First-principles data

rigid-ion Morse (force field) gives GeSi3O8 (space group C2) (-0.5% uniaxial strain along [010]) an average volume per atom of 14 Å³ per atom.